DFT results

According to r2SCAN+rVV10, aluminum at the manganese position in CsCl-type MnNi (substituted fraction x = 1/16) has a density of electronic states g(E) within roughly 0.4 eV on either side of the Fermi level of 0.492 states/eV per atom, a near-E<sub>F</sub> spin polarization of -38.19 %, a total magnetization of the cell of 72.21 Bohr magnetons and a highest spin magnetic moment among all atomic sites of 3.870 Bohr magnetons.
According to HSE06 hybrid DFT, a (100) slab of EuSn<sub>2</sub>Zn<sub>2</sub> [P4/nmm] (thickness t = 4.5 Å) (remark: doubtful) has a density of electronic states g(E) within roughly 0.2 eV on either side of the Fermi level of 0.424 states/eV per atom and a near-E<sub>F</sub> spin polarization of -8.94 %.
At the DFT (PBEsol) level, a neutral Te interstitial in Cd5Zn2Te7 [R3m] (42-atom cell, from the pure elements) shows a ΔE<sub>f</sub> of 1.48 eV.
At the DFT (PBEsol) level, a (110) slab of AuGaZn<sub>2</sub> [P4/mmm] (thickness t = 12.3 Å) shows a surface formation energy of 0.57 J m⁻².
According to HSE06 hybrid DFT, a neutral vacancy on the palladium sublattice in Cu<sub>5</sub>Pd<sub>2</sub>Rh [I4/mmm] (32-atom supercell) has a density of electronic states g(E) within roughly 0.4 eV on either side of the Fermi level of 0.438 states/eV per atom.
According to DFT (PBEsol), P<sub>2</sub>SrTl<sub>2</sub> [C2/m] has a cell volume per atom of 27.0 A^3/atom.
At the r2SCAN meta-GGA level, Co<sub>3</sub>MoTi<sub>4</sub> [P4/mmm] shows a computed energy band gap of 0.00 eV.
According to r2SCAN meta-GGA, a (001) slab of CoNi<sub>2</sub>Se<sub>4</sub> [C2/m] (thickness t = 5.3 Å) has a mean nearest-neighbor separation of 2.218 angstrom, a separation of the film's two opposite outermost atomic planes of 4.483 angstrom and a shortest interatomic distance of 2.183 angstrom.
According to r2SCAN meta-GGA, the (100) surface of LaCuIrGe2 [I-4m2] (8.3 Å film) has a mean nearest-neighbor separation of 2.539 angstrom, a separation of the film's two opposite outermost atomic planes of 6.841 angstrom and a shortest interatomic distance of 2.390 angstrom.
According to SCAN, MgCd4Hg3S8 [P3m1] has a computed maximum bandgap in the neighbourhood of the Fermi energy of 0.620 eV and a computed energy gap between occupied and unoccupied states of 0.620 eV.
At the r2SCAN+rVV10 level, a (101) slab of Ge<sub>3</sub>La<sub>2</sub>O<sub>2</sub>Sc<sub>4</sub> [I4/mmm] (thickness t = 12.6 Å) shows a computed energy band gap of 0.00 eV.
According to HSEsol+SOC, the (10-10) surface of Na3Sr3Sb2Bi [P-62m] (14.2 Å film) has an E<sub>vac</sub> − E<sub>CBM</sub> of 2.24 eV.
At the r2SCAN meta-GGA level, the (101) surface of Hf4TiZn5 [P4/mmm] (6.3 Å film) shows a mean nearest-neighbor separation of 2.767 angstrom, a separation of the film's two opposite outermost atomic planes of 6.563 angstrom and a shortest interatomic distance of 2.684 angstrom.
According to HSE06 hybrid DFT, gallium at the silicon position in AgCuSiTe<sub>4</sub>Zn [I-4] (substituted fraction x = 1/4) has a computed maximum bandgap in the neighbourhood of the Fermi energy of 0.852 eV and a computed energy gap between occupied and unoccupied states of 0.000 eV.
According to vdW-DF-cx, Ca<sub>2</sub>Cu<sub>3</sub> [P-3m1] has a cell volume per atom of 23.0 A^3/atom.
According to DFT (PBEsol), a slab cut parallel to the (100) plane of InPd<sub>2</sub>SnSr (~9 Å thick, indexed on the ordered crystal's axes) has a lattice parameter a of 4.606 angstrom, a cell parameter along the b axis of 10.74 angstrom, a mean nearest-neighbor separation of 2.739 angstrom and a thickness d from the bottommost to the topmost atom of 7.754 angstrom.
At the r2SCAN meta-GGA level, a (110) slab of HfSi<sub>4</sub>Ti [F222] (thickness t = 6.3 Å) shows a computed energy band gap of 0.00 eV.
At the r2SCAN meta-GGA level, a (110) slab of Cd<sub>2</sub>SeTe [Pmc2<sub>1</sub>] (thickness t = 11.5 Å) shows a surface formation energy of 0.27 J m⁻².
According to PBEsol+D3(BJ), an ultrathin sheet of In<sub>2</sub>SeTe [P-3m1] (number of layers: 1) (remark: doubtful: it includes the strain energy of another functional's geometry) has an E<sub>form</sub> of -0.19 eV atom⁻¹.
At the SOGGA level, Co<sub>5</sub>Fe<sub>6</sub>Ni [P-3m1] shows a density of electronic states g(E) within roughly 0.4 eV on either side of the Fermi level of 0.957 states/eV per atom, a near-E<sub>F</sub> spin polarization of -67.58 % and a highest spin magnetic moment among all atomic sites of 2.715 Bohr magnetons.
At the DFT (PBEsol) level, Bi3SbTe6 [P21/m] shows a shortest interatomic distance of 2.863 angstrom.
According to DFT (PBEsol), the (100) surface of Hf2NiSi2 [P4/mbm] (12.3 Å film) has an electron work function of 3.78 eV.
At the SevenNet-0+D3(BJ) (machine-learned potential) level, InLiMgO<sub>3</sub> [Imm2] shows a cell volume per atom of 10.3 A^3/atom.
At the r2SCAN+SOC level, a (100) slab of BaPPd [I4<sub>1</sub>md] (thickness t = 10.9 Å) shows an electron work function of 2.87 eV.